Simulation summary

hybrid DFT (HSE06) predicts that cubic AlBaNaTeO6 (space group F-43m, cubic) has a calculated band-gap energy of 2.64 eV.

hybrid DFT (HSE06) gives rhombohedral actinium osmium oxide Ac6OsO12 (space group R-3, rhombohedral) a calculated band-gap energy of 1.46 eV.

hybrid DFT (HSE06) gives wurtzite LiBr (space group P6_3mc, hexagonal) a calculated band-gap energy of 6.15 eV. As measured, LiBr (Fm-3m) has a band gap of 7.9 eV.

r2SCANh predicts that SrMn2As2 (space group I4/mmm) has a calculated band-gap energy of 1.16 eV.

hybrid DFT (HSE06) predicts that Al2Ge2O7 (space group P-1) has a calculated band-gap energy of 5.32 eV.

DFT (r2SCAN) gives tetragonal intermetallic CaMg3Nb5 (space group P4/nmm, tetragonal) a calculated band-gap energy of 0.00 eV.

DFT (r2SCAN) predicts that monoclinic intermetallic MgAu3Al5 (space group C2/c, monoclinic) has a calculated band-gap energy of 0.00 eV.

hybrid DFT (HSE06) gives monoclinic Sb2TeS2 (space group P2/c, monoclinic) a calculated band-gap energy of 0.46 eV.